Calculated properties

r2SCAN gives V<sub>2</sub>CuGa in Ama2, orthorhombic a ΔH<sub>f</sub> of 0.0 eV per atom.
LDA (VWN) predicts that AmNTe in P4/nmm, tetragonal has an average DOS within approximately ±0.2 eV of the Fermi level of 0.943 states/eV per atom, a spin polarization near the Fermi level of 35.28 % and a highest spin moment of any atom of 5.146 μB.
HSE06 gives Ta<sub>2</sub>Nb<sub>3</sub>Pt in Cmmm, orthorhombic a calculated bandgap energy of 0.0 eV.
SevenNet-l3i5 (machine-learned potential) predicts that TiMoCo<sub>10</sub> in R-3, rhombohedral has a stiffness matrix element C44 of 59.73 GPa, an isotropic Poisson ratio (VRH) of 0.346, a longitudinal acoustic velocity (polycrystalline average) of 5.651 km s⁻¹, a speed of sound (shear waves, polycrystal) of 2.741 km s⁻¹ and a θ<sub>D</sub>^el of 407.4 K.
r2SCAN predicts that CuNbMo<sub>14</sub> in Cmmm, orthorhombic has a longest Mo–neighbour distance in the first coordination sphere of 3.200 Å.
HSE06 predicts that Au1 Ba2 N1 in Cmcm ((001) in-plane biaxial strain of -2%) has a calculated minimum direct energy gap of 0.199 eV.
r2SCAN gives WSiC<sub>2</sub> in R3m, rhombohedral (uniaxial ε_[1-100] = +1.6%, ε<sub>⊥</sub> = 0) an average DOS within approximately ±0.2 eV of the Fermi level of 0.388 states/eV per atom, an average band velocity magnitude at E<sub>F</sub> of 3.484 10⁵ m/s, a strain energy per atom of 3.882 meV atom⁻¹ and a σ (uniaxial, tension positive) of 6.798 GPa.
HSE06 predicts that FeCoPd<sub>6</sub> in P4/mmm, tetragonal ((001) plane strained biaxially by -0.75%) has a calculated bandgap energy of 0.0 eV.